| compound | space group | system | functional | remark | formation energy from the elements [eV/atom] |
|---|---|---|---|---|---|
| LaMg2NbO6 | C2/m | - | SCAN | doubtful: it includes the strain energy of another functional's geometry | -3.04 |
| ordered ZnSe0.5Te0.5 | - | freestanding sheet | MACE-MPA-0 (machine-learned potential) | - | -0.29 |